Calculated properties

Compound & System & Functional & Remark & Result \\
\hline
dissociation of adsorbed SiCl$_{2}$ into adsorbed SiCl and an adsorbed Cl atom on Si-terminated MnP-type RhSi(011) (axes b < a < c) & - & harmonic transition-state theory on RPBE//rev-vdW-DF2 & - & log10 of the forward rate constant in s⁻¹ at 200 °C 10.6; log10 of the forward rate constant in s⁻¹ at 300 °C 11.0; log10 of the forward rate constant in s⁻¹ at 400 °C 11.2; log10 of the backward rate constant in site⁻¹ s⁻¹ at 300 °C and unit coverages 7.9; log10 of the reactive sticking coefficient at 300 °C 0.0 \\
the reaction CH2CO* + O* → CHCO* + OH* on Pt(111) & - & harmonic transition-state theory on RPBE//rev-vdW-DF2 & - & lg(k$_{f}$/s⁻¹) at 200 °C, site-normalised, unit coverages 0.7; lg(k$_{f}$/s⁻¹) at 300 °C, site-normalised, unit coverages 2.8; lg(k$_{f}$/s⁻¹) at 400 °C, site-normalised, unit coverages 4.4; log10 of the backward rate constant in site⁻¹ s⁻¹ at 300 °C and unit coverages 2.5 \\
the reaction TiCpCl3* + AlH2* → TiCpCl2* + AlH2Cl* on Al-terminated Al3Ti(110) & - & harmonic transition-state theory on r²SCAN+rVV10//rev-vdW-DF2 & the same calculation in rev-vdW-DF2 missed its lab check on barriers; may include the slab's own magnetism; only an estimate, as no saddle converged & lg(k$_{f}$/s⁻¹) at 200 °C, site-normalised, unit coverages 7.7; lg(k$_{f}$/s⁻¹) at 300 °C, site-normalised, unit coverages 8.3; lg(k$_{f}$/s⁻¹) at 400 °C, site-normalised, unit coverages 8.7; log10 of the backward rate constant in site⁻¹ s⁻¹ at 300 °C and unit coverages -1.2 \\
reaction Ru(C6H6)(chd)* → Ru(cyclo[CCHCHCHCHCH])(chd)* + H* on Ru(0001) precovered with 10.1 H per nm² & 1.59 nm² cell, chd: 1,3-cyclohexadiene & harmonic transition-state theory on rev-vdW-DF2 & this method missed its lab check on clean surfaces' barriers; the search may have missed a lower arrangement of the layer; may be too fast, as any rise to the separated fragments isn't counted & log10 of the forward rate constant in s⁻¹ at 200 °C 6.5; log10 of the forward rate constant in s⁻¹ at 300 °C 7.7; log10 of the forward rate constant in s⁻¹ at 400 °C 8.5 \\
the reaction Ti(NH3)F* → TiF* + NH3* on N/Ti-terminated TiN(100) & - & harmonic transition-state theory on optB88-vdW//rev-vdW-DF2 & the same calculation in rev-vdW-DF2 missed its lab check on barriers & log10 of the forward rate constant in s⁻¹ at 200 °C 6.9; log10 of the forward rate constant in s⁻¹ at 300 °C 8.0; log10 of the forward rate constant in s⁻¹ at 400 °C 8.7 \\
*Al(C$_{2}$H$_{5}$)$_{3}$ → *Al(C$_{2}$H$_{5}$)$_{2}$ + *C$_{2}$H$_{5}$ on Al$_{3}$Sc(111) (Al/Sc-terminated, Sc precoverage 10.3 nm⁻²) & 1.16 nm² cell & harmonic transition-state theory on rev-vdW-DF2 & this method missed its lab check on clean surfaces' barriers; the surface itself rearranges; the saddle has no imaginary mode on a rigid slab; the program warned about an electronic state; may be too fast, as any rise to the separated fragments isn't counted & log10 of the forward rate constant in s⁻¹ at 200 °C 7.3; log10 of the forward rate constant in s⁻¹ at 300 °C 8.5; log10 of the forward rate constant in s⁻¹ at 400 °C 9.3 \\
Ni(CH$_{2}$CHCH$_{2}$)(CH$_{2}$CHCH)* → Ni(CH$_{2}$CHCH$_{2}$)* + CH$_{2}$CHCH* on Ni(111) & - & harmonic transition-state theory on RPBE//rev-vdW-DF2 & the saddle has no imaginary mode on a rigid slab & log10 of the forward rate constant in s⁻¹ at 200 °C 4.6; log10 of the forward rate constant in s⁻¹ at 300 °C 5.9; log10 of the forward rate constant in s⁻¹ at 400 °C 6.8; log10 of the backward rate constant in site⁻¹ s⁻¹ at 300 °C and unit coverages 6.6 \\
the reaction Ta(CH3O)2* → Ta(CH3O)* + CH3O* on N-terminated ε-TaN(10-11) & - & harmonic transition-state theory on r²SCAN+rVV10//rev-vdW-DF2 & the same calculation in rev-vdW-DF2 missed its lab check on barriers & log10 of the forward rate constant in s⁻¹ at 200 °C 3.8; log10 of the forward rate constant in s⁻¹ at 300 °C 5.4; log10 of the forward rate constant in s⁻¹ at 400 °C 6.6; log10 of the backward rate constant in site⁻¹ s⁻¹ at 300 °C and unit coverages 5.2 \\
CCHC(O)CHC* → CCHCO* + CHC* on Rh(211) & - & harmonic transition-state theory on r²SCAN+rVV10//rev-vdW-DF2 & the same calculation in rev-vdW-DF2 missed its lab check on barriers; the slab's lower magnetic state isn't used & log10 of the forward rate constant in s⁻¹ at 200 °C 8.2; log10 of the forward rate constant in s⁻¹ at 300 °C 9.1; log10 of the forward rate constant in s⁻¹ at 400 °C 9.7; log10 of the backward rate constant in site⁻¹ s⁻¹ at 300 °C and unit coverages 0.9 \\
the reaction MoO2Br2* → MoO2Br* + Br* on Si-terminated tetragonal MoSi2(112) precovered with 12.1 O per nm² & 1.24 nm² cell & harmonic transition-state theory on rev-vdW-DF2 & this method missed its lab check on clean surfaces' barriers; the surface itself rearranges; the layer rearranges into a higher form than its reference, and a lower one may exist; it may split as it lands; the layer has a lower arrangement that the search missed; may include a further rebuilding of the surface & log10 of the forward rate constant in s⁻¹ at 200 °C -10.4; log10 of the forward rate constant in s⁻¹ at 300 °C -6.8; log10 of the forward rate constant in s⁻¹ at 400 °C -4.3 \\
the reaction Al(CH3)3Cl* + Ir(CO)3* → Ir(CH3)(CO)3* + Al(CH3)2Cl* on Al/Ir-terminated IrAl(110) & - & harmonic transition-state theory on optB88-vdW//rev-vdW-DF2 & the same calculation in rev-vdW-DF2 missed its lab check on barriers; only an estimate, as no saddle converged & lg(k$_{f}$/s⁻¹) at 200 °C, site-normalised, unit coverages 0.3; lg(k$_{f}$/s⁻¹) at 300 °C, site-normalised, unit coverages 2.2; lg(k$_{f}$/s⁻¹) at 400 °C, site-normalised, unit coverages 3.5; log10 of the backward rate constant in site⁻¹ s⁻¹ at 300 °C and unit coverages -4.8 \\
surface decomposition of SiF$_{3}$* to SiF$_{2}$* + F* on the Si termination of tetragonal-phase WSi$_{2}$(112) & - & harmonic transition-state theory on r²SCAN+rVV10//rev-vdW-DF2 & the same calculation in rev-vdW-DF2 missed its lab check on barriers; the saddle has no imaginary mode on a rigid slab & log10 of the forward rate constant in s⁻¹ at 200 °C 8.0; log10 of the forward rate constant in s⁻¹ at 300 °C 8.7; log10 of the forward rate constant in s⁻¹ at 400 °C 9.2; log10 of the backward rate constant in site⁻¹ s⁻¹ at 300 °C and unit coverages 7.7 \\